DFT results

When nitrogen-site phosphorus neighboring nitrogen-site fluorine in GaN (charge +1, spin 1/2, about C1 symmetry, nucleus: Ga with 4 N at 1.94 to 1.95 Å, 3.14 Å from the atom with the most spin) is calculated with r2SCAN on HSE06 geometries (remark: this charge is never the stable one), the ⁶⁹Ga quadrupole coupling constant is 4.93 MHz and the site spin magnetisation (Voronoi-cell integration) is 0.008 electrons.

When gallium-site rhodium in monoclinic Ga2O3 (charge +1, spin 1/2, on the Ga site with 6 O at a mean 2.00 Å, about Cs symmetry, nucleus: Ga with 4 O at 1.82 to 1.88 Å, 3.36 Å from the atom with the most spin, mean of 2 alike) is calculated with r2SCAN on HSE06 geometries (remark: the sign means little, as η is near 1), the ⁶⁹Ga quadrupole coupling constant is 21.4 MHz.